Simulation summary

- the reaction MoCp(CO)2(NO)* → Mo(CO)2(NO)* + (Cp)* on Mo(110) precovered with 11.4 H per nm², 1.75 nm² cell: rev-vdW-DF2 (remark: this method missed its lab check on clean surfaces' barriers; DFT didn't follow the whole path) transition-state energy referenced to the vapour-phase reactant -1.02 eV
- CH3C(CH3)O* → CH3C(CH2)O* + H* on Ru(0001): RPBE//rev-vdW-DF2 transition-state energy referenced to the vapour-phase reactant 0.59 eV